Computed values

Compound; Symmetry; System; Method; Remark; Result
tetragonal PbSnSTe; P4/mmm; -; PET-MAD-S 1.6 (machine-learned potential); -; "elastic stiffness coefficient c44 11.13 GPa; polycrystalline Poisson's ratio ν (Hill average) 0.288; vL (polycrystal) 3.372 km s⁻¹; transverse sound velocity vt of the polycrystalline aggregate 1.840 km s⁻¹; Debye temperature derived from elastic moduli 196.9 K"
hexagonal HfCuCd; P6̄2m; -; SevenNet-0 (machine-learned potential); doubtful: it relaxed to a cell whose proportions differ from the given one's by over 8%; "elastic stiffness coefficient c44 33.95 GPa; polycrystalline Poisson's ratio ν (Hill average) 0.428; vL (polycrystal) 3.584 km s⁻¹; transverse sound velocity vt of the polycrystalline aggregate 1.273 km s⁻¹; Debye temperature derived from elastic moduli 164.3 K"
hexagonal Zr₄SnC₂Se; P6̄m2; -; MACE-MPA-0 (machine-learned potential); -; "elastic stiffness coefficient c44 94.41 GPa; polycrystalline Poisson's ratio ν (Hill average) 0.249; vL (polycrystal) 6.133 km s⁻¹; transverse sound velocity vt of the polycrystalline aggregate 3.547 km s⁻¹; Debye temperature derived from elastic moduli 453.3 K"
rhombohedral TiGaCl₆; R3̄; -; SevenNet-0 (machine-learned potential); -; "elastic stiffness coefficient c44 21.75 GPa; polycrystalline Poisson's ratio ν (Hill average) 0.140; vL (polycrystal) 3.817 km s⁻¹; transverse sound velocity vt of the polycrystalline aggregate 2.469 km s⁻¹; Debye temperature derived from elastic moduli 280.4 K"
trigonal AlPGeS; P3m1; in the AlPSiS lattice; PET-OMAD-S+D3(BJ) (machine-learned potential); -; "elastic stiffness coefficient c44 26.63 GPa; polycrystalline Poisson's ratio ν (Hill average) 0.236"
tetragonal TaCoCu₂Al₄; P4/mmm; -; MACE-MPA-0 (machine-learned potential); doubtful: it relaxed to a cell whose proportions differ from the given one's by over 8%; "elastic stiffness coefficient c44 63.15 GPa; polycrystalline Poisson's ratio ν (Hill average) 0.376; vL (polycrystal) 5.366 km s⁻¹; transverse sound velocity vt of the polycrystalline aggregate 2.394 km s⁻¹; Debye temperature derived from elastic moduli 335.2 K"
hexagonal YAgPb; P6₃/mmc; -; SevenNet-0 (machine-learned potential); doubtful: it relaxed to a cell whose proportions differ from the given one's by over 8%; "elastic stiffness coefficient c44 20.97 GPa; polycrystalline Poisson's ratio ν (Hill average) 0.368; vL (polycrystal) 3.188 km s⁻¹; transverse sound velocity vt of the polycrystalline aggregate 1.457 km s⁻¹; Debye temperature derived from elastic moduli 168.3 K"
Ni4FeAl5; P4/mmm; -; MACE-MPA-0 (machine-learned potential); -; "elastic stiffness coefficient c44 122.6 GPa; polycrystalline Poisson's ratio ν (Hill average) 0.298; vL (polycrystal) 6.871 km s⁻¹; transverse sound velocity vt of the polycrystalline aggregate 3.687 km s⁻¹; Debye temperature derived from elastic moduli 536.5 K"
RuCoSi4; R-3m; -; PET-OMat-S (machine-learned potential); -; "elastic stiffness coefficient c44 60.51 GPa; polycrystalline Poisson's ratio ν (Hill average) 0.360; vL (polycrystal) 6.338 km s⁻¹; transverse sound velocity vt of the polycrystalline aggregate 2.965 km s⁻¹; Debye temperature derived from elastic moduli 411.8 K"
tetragonal ordered Si₀.₃Ge₀.₇; I4̄m2; -; PET-OMat-S (machine-learned potential); -; "elastic stiffness coefficient c44 57.93 GPa; polycrystalline Poisson's ratio ν (Hill average) 0.206; empirically estimated Vickers hardness 7.173 GPa; vL (polycrystal) 5.443 km s⁻¹; transverse sound velocity vt of the polycrystalline aggregate 3.312 km s⁻¹; Debye temperature derived from elastic moduli 384.6 K"
LiZrIrSi; F-43m; -; LDA; -; "elastic stiffness coefficient c44 114.8 GPa; polycrystalline Poisson's ratio ν (Hill average) 0.303; vL (polycrystal) 5.740 km s⁻¹; transverse sound velocity vt of the polycrystalline aggregate 3.052 km s⁻¹; Debye temperature derived from elastic moduli 418.2 K"
hexagonal ordered MgW₀.₅Mo₀.₅N₂; P6̄m2; -; SevenNet-0 (machine-learned potential); -; "elastic stiffness coefficient c44 52.19 GPa; polycrystalline Poisson's ratio ν (Hill average) 0.372; vL (polycrystal) 6.746 km s⁻¹; transverse sound velocity vt of the polycrystalline aggregate 3.042 km s⁻¹; Debye temperature derived from elastic moduli 476.1 K"
trigonal CsTlHg₂Sb₂; P3̄m1; -; vdW-DF2; -; "elastic stiffness coefficient c44 8.69 GPa; polycrystalline Poisson's ratio ν (Hill average) 0.285; vL (polycrystal) 2.145 km s⁻¹; transverse sound velocity vt of the polycrystalline aggregate 1.177 km s⁻¹; Debye temperature derived from elastic moduli 112.8 K"
La3Zn2N3P2; I4/mmm; -; MACE-MPA-0 (machine-learned potential); -; "elastic stiffness coefficient c44 14.98 GPa; polycrystalline Poisson's ratio ν (Hill average) 0.347; vL (polycrystal) 4.576 km s⁻¹; transverse sound velocity vt of the polycrystalline aggregate 2.215 km s⁻¹; Debye temperature derived from elastic moduli 287.3 K"
In2PSb; P-4m2; -; MACE-MPA-0 (machine-learned potential); -; "elastic stiffness coefficient c44 9.04 GPa; polycrystalline Poisson's ratio ν (Hill average) 0.395; vL (polycrystal) 3.283 km s⁻¹; transverse sound velocity vt of the polycrystalline aggregate 1.367 km s⁻¹; Debye temperature derived from elastic moduli 157.1 K"
MgPd5Ga2; I4/mmm; -; PET-MAD-S 1.6 (machine-learned potential); -; "elastic stiffness coefficient c44 70.56 GPa; polycrystalline Poisson's ratio ν (Hill average) 0.326; vL (polycrystal) 4.542 km s⁻¹; transverse sound velocity vt of the polycrystalline aggregate 2.309 km s⁻¹; Debye temperature derived from elastic moduli 313.4 K"